First-principles data

compound, symmetry, system, theory, theoretical VBM–CBM gap [eV]
intermetallic MgTi3Ru4, R-3m, -, SCAN+rVV10, 0.00
HgInBr4 (mercury indium bromide), P-1, -, GW (G0W0@r2SCAN), 4.07
Zr3PtS8, P-3m1, -, HSE06+D3(BJ), 1.30
intermetallic TiTaNiCu2, P4/nmm, "(110) biaxial strain, ε = -3.6%", r2SCAN+rVV10, 0.00